Calculated properties

H$_2$* + O* → OH* + H* on an Si-terminated Mo$_5$Si$_3$(110) slab
functional: harmonic transition-state theory on RPBE//rev-vdW-DF2
remark: DFT didn't follow the whole path
log10 of the forward rate coefficient in s⁻¹ per surface site at 200 °C, for unit coverages of the reactants: -1.6
log10 of the forward rate coefficient in s⁻¹ per surface site at 300 °C, for unit coverages of the reactants: 0.3
log10 of the forward rate coefficient in s⁻¹ per surface site at 400 °C, for unit coverages of the reactants: 1.6
lg(k$_{rev}$/s⁻¹) at 300 °C, site-normalised, unit coverages: 2.1

the reaction Al(EtCp)* → Al* + (EtCp)* on Al-terminated NiAl(100)
functional: harmonic transition-state theory on RPBE//rev-vdW-DF2
remark: an adsorbate's ring lies on the surface, and has nearly left its metal; the barrier may be far too high, as the path may not begin at the reactant's lowest pose
log10 k$_f$(200 °C) in s⁻¹: 13.0
log10 k$_f$(300 °C) in s⁻¹: 13.1
log10 k$_f$(400 °C) in s⁻¹: 13.1

reaction acac* → CH3C(CH)O* + CH3CO* on Ir(100), acac: acetylacetonate
functional: harmonic transition-state theory on RPBE//rev-vdW-DF2
log10 k$_f$(200 °C) in s⁻¹: 9.7
log10 k$_f$(300 °C) in s⁻¹: 10.3
log10 k$_f$(400 °C) in s⁻¹: 10.8
lg(k$_{rev}$/s⁻¹) at 300 °C, site-normalised, unit coverages: 3.4

ALD surface step MoOCl$_3$* + Al* → MoOCl$_2$* + AlCl* on Mo(110) with 14.3 nm⁻² of preadsorbed Al, cell cross-section 1.12 nm^2
functional: harmonic transition-state theory on optB88-vdW//rev-vdW-DF2
remark: the same calculation in rev-vdW-DF2 missed its lab check on clean surfaces' barriers; it may split as it lands; may be too fast, as any rise to the separated fragments isn't counted
log10 of the forward rate coefficient in s⁻¹ per surface site at 200 °C, for unit coverages of the reactants: 6.7
log10 of the forward rate coefficient in s⁻¹ per surface site at 300 °C, for unit coverages of the reactants: 7.9
log10 of the forward rate coefficient in s⁻¹ per surface site at 400 °C, for unit coverages of the reactants: 8.7

the reaction Ru(CH3)Cp(CO)2* → Ru(CH3)Cp(CO)* + CO* on Ru(0001) precovered with 7.5 CO per nm², 1.59 nm² cell
functional: harmonic transition-state theory on optB88-vdW//rev-vdW-DF2
remark: the same calculation in rev-vdW-DF2 missed its lab check on clean surfaces' barriers; may be too fast, as any rise to the separated fragments isn't counted
log10 k$_f$(200 °C) in s⁻¹: 9.8
log10 k$_f$(300 °C) in s⁻¹: 10.4
log10 k$_f$(400 °C) in s⁻¹: 10.8
log10 of the reactive sticking coefficient at 300 °C, neglecting site blocking by the layer: 0.0

the reaction dmap* → CH3N(CH3)CH2C(CH3)O* + H* on Al/Cu-terminated θ-CuAl2(101), dmap: 1-dimethylamino-2-propoxide
functional: harmonic transition-state theory on rev-vdW-DF2
remark: this method missed its lab check on barriers; the barrier may be too low, as DFT didn't follow the whole path
log10 k$_f$(200 °C) in s⁻¹: -2.6
log10 k$_f$(300 °C) in s⁻¹: 0.2
log10 k$_f$(400 °C) in s⁻¹: 2.2
lg(k$_{rev}$/s⁻¹) at 300 °C, site-normalised, unit coverages: 5.4

Ru(CO)$_3$* → Ru(CO)$_2$* + CO* on Al/Ru-terminated RuAl(110)
functional: harmonic transition-state theory on RPBE//rev-vdW-DF2
log10 k$_f$(200 °C) in s⁻¹: 12.0
log10 k$_f$(300 °C) in s⁻¹: 12.1
log10 k$_f$(400 °C) in s⁻¹: 12.2
lg(k$_{rev}$/s⁻¹) at 300 °C, site-normalised, unit coverages: 7.8

the reaction CH3C(O)2CC(O)O* → CH3C(O)O* + CC(O)O* on Rh(100)
functional: harmonic transition-state theory on rev-vdW-DF2
remark: this method missed its lab check on barriers
log10 k$_f$(200 °C) in s⁻¹: 6.2
log10 k$_f$(300 °C) in s⁻¹: 7.5
log10 k$_f$(400 °C) in s⁻¹: 8.5
lg(k$_{rev}$/s⁻¹) at 300 °C, site-normalised, unit coverages: -2.0